First-principles data

According to DFT-PBEsol, cadmium metastannate [R32] (ε$_{biax}$ = -1.5% in the (0001) plane) has a lowest optical-branch frequency at the BZ center (negative for an imaginary mode) of 82.94 cm⁻¹.
According to PET-OMAD-S+D3(BJ) (machine-learned potential), WSSe [P$\bar{6}$m2] (P$\bar{6}$m2 ordered phase, 5% dissimilar pairs) has an E$_{rel}$ (reference: P$\bar{6}$m2 ordering, 30% unlike pairs) of 1.441 meV atom⁻¹.
At the DFT-PBEsol level, Na$_2$SeCl$_3$I$_3$ [R3m] (at a pressure of 2 GPa) shows a volumetric mass density of 3.849 g/cm3, a mean nearest-neighbour distance of 2.688 Å and an average nearest-neighbor distance at the 12-coordinate Na site of 3.636 Å.
According to r²SCAN+D3(BJ), cadmium chloride [R$\bar{3}$m] (applied [1$\bar{1}$00]–[0001] shear of +4.5%) has an energy relative to the unstrained structure of 1.030 meV atom⁻¹ and a shear stress component of 0.273 GPa.
At the PET-OMat-S (machine-learned potential) level, TaCo$_2$ [Fd$\bar{3}$m] shows a ΔE$_f$ of -0.23 eV/atom.
According to DFT-r2SCAN, Ba$_4$HfZrTi$_2$O$_{12}$ [Amm2] (remark: doubtful: it includes the strain energy of another functional's geometry) has a ΔE$_f$ of -3.51 eV/atom.
According to PET-OMAD-S (machine-learned potential), V$_2$WN$_3$ [P$\bar{6}$2c] has a ΔE$_f$ of -1.15 eV/atom.
According to DFT-PBEsol, YPb$_2$NbO$_6$ [P4/mmm] (in the ScPb$_2$NbO$_6$ lattice) (remark: doubtful) has a hole effective mass (harmonic mean over directions) of 0.650 m0.